Simulation summary

- amorphous hydrogenated silicon-rich nitride (SiN:H) with 13 atomic percent hydrogen (simulation cell Si52N56H16), reaction Si-H + HBr → Si-Br + H2 of one molecule with one Si-H bond, at one 1.5 Å bond picked for a low transition state and for a low product, with the attacked Si bonded to 1 H, 2 N and 1 Si, and the leaving H to 1 Si, before the molecule comes: r²SCAN+rVV10 (remark: the glass is a bond-switching model) Bader charge of the attacked Si 2.15 e, Bader charge of the leaving H -0.66 e
- amorphous form of In2O3, O atom (bonded to 4 In at 2.10 to 2.28 Å), defect-free, quenched sample 6: r²SCAN with semicore states (remark: such values missed their lab check; a learned potential made the glass) quadrupole coupling C_Q of ¹⁷O -2.47 MHz
- alpha-GaN, Ca_Ga-S_N complex, charge +1, spin 1/2, about Cs symmetry, nucleus: Ga with 4 N at 1.93 to 1.95 Å, 4.64 Å from the atom with the most spin, mean of 2 alike: DD-PBE0 on HSE06 geometries quadrupole coupling eQVzz/h of ⁶⁹Ga -5.12 MHz, net spin on the atom (in its Voronoi cell) 0.004 electrons
- 4H-SiC (space group P63mc, #186), Rh_Si center, 4H polytype, charge -1, spin 1, on the hexagonal site of Si, about Cs symmetry, nucleus: C with 3 Si at 1.83 to 1.84 Å and 1 Rh at 2.06 Å, 2.06 Å from the atom with the most spin: PBEsol on HSE06 geometries (remark: the ground state is unsure) isotropic ¹³C hyperfine coupling a 7.41 MHz, axial ¹³C hyperfine coupling b (A∥ = a + 2b) 7.16 MHz, net spin on the atom (in its Voronoi cell) 0.188 electrons
- HfB2 (space group P6/mmm, #191), migration of the Li interstitial: DFT (r2SCAN) Bader charge of Li (in the lowest state) 0.75 e, magnetic moment of Li (in the lowest state) 0 μB, relaxation volume (in the lowest state) 9.5 Å³, shortest Li-B distance (in the lowest state) 1.87 Å, shortest Li-Hf distance (in the lowest state) 2.02 Å
- monoclinic HfO2 (space group P21/c, #14), Ti_Hf-H_i complex, net spin 0 μB at charge -1 and 1 μB at charge -2, in a metastable form at charge -2: hybrid DFT (HSE06) (remark: one charge is never the lowest (negative U); the pair isn't bound at some charges; such values missed their lab check) relaxation energy (charge -1, from the geometry of charge -2) 1.20 eV, Huang Rhys factor (charge -1, from the geometry of charge -2) 29, effective phonon energy (charge -1, along the -1/-2 configuration coordinate) 36 meV, relaxation energy (charge -2, from the geometry of charge -1) 1.21 eV, Huang Rhys factor (charge -2, from the geometry of charge -1) 27, effective phonon energy (charge -2, along the -1/-2 configuration coordinate) 39 meV
- InP (space group F-43m, #216), Ge_In at the In core of the 30° Shockley partial dislocation, Burgers vector 1/6⟨112⟩, line along ⟨110⟩, glide plane (111), core structure: glide set, with its core atoms paired along the line, one defect per 16.7 Å of line: DFT (r2SCAN) distance from Ge to its nearest atom (in the bulk, charge +1) 2.38 Å, Löwdin charge of Ge (in the bulk, charge +1) 0.35 e
- organosilica glass (SiCOH) with equimolar CH3 and Si (model composition Si22C22O33H66), reaction Si-CH3 + HBr → Si-Br + CH4 of one molecule with one Si-CH3 bond, at one 1.85 Å bond picked for a low transition state, with the attacked Si bonded to 2 O and 2 C, and the leaving C to 3 H and 1 Si at angles of 111°, 111° and 113° to the bond, with the molecule beside it, before it reacts: r²SCAN+rVV10 (remark: the glass is a bond-switching model) Bader charge of the attacked Si 3.04 e, Bader charge of the leaving C -0.75 e, Bader charge of the molecule's Br -0.16 e, Bader charge of the transferred H 0.18 e
- gaseous SiH3(OtBu), name: (tert-butoxy)silane: binary-encounter-Bethe (BEB) theory on G0W0 levels//ωB97X-D3(BJ) (remark: not checked against measurements) total electron-impact ionization cross section at 12 eV 0.214 Å², total electron-impact ionization cross section at 15 eV 1.71 Å², total electron-impact ionization cross section at 20 eV 5.66 Å², total electron-impact ionization cross section at 30 eV 11.5 Å², total electron-impact ionization cross section at 50 eV 16.3 Å², total electron-impact ionization cross section at 70 eV 17.3 Å²
- a-InGaO (In:Ga = 2:1), In atom (bonded to 6 O; 3.40 Å from the defect) at an O vacancy holding two H (charge +2; as one H on metal and a hydroxyl; the missing O was bonded to 2 In and 1 Ga; nearest metals Ga at 1.9 Å, In at 2.2 Å, In at 2.2 Å, In at 3.4 Å and In at 3.7 Å): LAK on r²SCAN geometries (remark: such values missed their lab check, which had only other elements; a learned potential made the glass; the sign means little, as η is near 1) quadrupole coupling C_Q of ¹¹⁵In 308 MHz
- Ru segregated at the Σ9 (114)[1-10] symmetric tilt grain boundary in fcc Cu, one solute atom per 1.08 nm²: DFT (r2SCAN) (remark: only its sign was checked against measurements) Rice-Wang change in the work of separation per solute atom (negative if embrittling) (solute at its most stable site on either fracture surface) 0.37 eV, change in the work of separation per area (solute at its most stable site on either fracture surface) 0.05 J/m²
- In2O3 (cubic, Ia-3) with a substitutional Te content of 9.5×10²⁰/cm³ (3.12% of In lattice sites), periodic array of neutral dopants, site beside 6 O, at the undoped r2SCAN lattice, site symmetry 3, no spin-orbit coupling: DFT (r2SCAN) (remark: not checked against measurements; another form is close in energy, and other methods may prefer it) shift of the valence band edge on doping (aligned at the host's cores) -0.043 eV, spectral weight kept by the valence band edge 92 %, share of the valence band edge on Te 0.2 %, shift of the conduction band edge on doping (aligned at the host's cores) 0.417 eV, spectral weight kept by the conduction band edge 61 %, share of the conduction band edge on Te 9.3 %
- silicon-doped c-BN (F-43m) (Si on 1.56% of N sites, 1.3×10²¹ Si atoms per cm³), periodic array of neutral dopants, at the undoped r2SCAN lattice, site symmetry 3m, no spin-orbit coupling: LAK on r²SCAN geometries (remark: not checked against measurements; another form is close in energy, and other methods may prefer it) shift on doping of the lowest level into which the valence band edge splits (majority spin) -0.194 eV, spectral weight of the lowest level into which the valence band edge splits (majority spin) 82 %, shift on doping of the second-lowest level into which the valence band edge splits (majority spin) 1.635 eV, spectral weight of the second-lowest level into which the valence band edge splits (majority spin) 9 %
- gas-phase proton-transfer reaction Nb(CH3)3Cl2 + HCOOH → Nb(HCOO)(CH3)2Cl2 + CH4: transition-state theory with Eckart tunneling on ωB97M-V//ωB97X-D3(BJ) (remark: this method missed its lab check on rates) log10 of the reaction probability per collision (100 °C, high-pressure limit) -8.5, log10 of the reaction probability per collision (200 °C, high-pressure limit) -8.1, log10 of the reaction probability per collision (300 °C, high-pressure limit) -7.7, log10 of the reaction probability per collision (400 °C, high-pressure limit) -7.4
- hydroxylated wurtzite ZnO(0001), with 5.6 bridging OH per nm², ordered monolayer of the silanetriol C10H7F17O3Si (O-H* + R-Si(OH)3 → O-Si(OH)2R* + H2O, R = 1H,1H,2H,2H-perfluorodecyl), 3.7 molecules per nm², 2 per cell: BEEF-vdW on rev-vdW-DF2 geometries (remark: this kind of calculation missed its lab check; the polar slab has an unscreened field; such changes were mostly too negative; the silanes aren't cross-linked; protons moved, so the layer isn't quite the equation's product; includes a rearrangement of the surface) change in work function on coating (the step in the vacuum level, with no band bending) 4.22 eV
- cleavage of SiH3CH3* into SiH2CH3* + H* on a tetragonal MoSi2(112) slab terminated by Si and pre-covered by 4.0 PF3 per nm², 1.24 nm² cell: rev-vdW-DF2 (remark: this method missed its lab check on clean surfaces' barriers; the layer has a lower arrangement that the search missed; the surface itself rearranges; counts from the reactant's rearranged layer; the top may be too high, as its layer is in a higher form than the reactant's; the search may have missed a lower arrangement of the layer; only an estimate, as no saddle converged) energy of the transition state relative to the gas-phase reactant 0.44 eV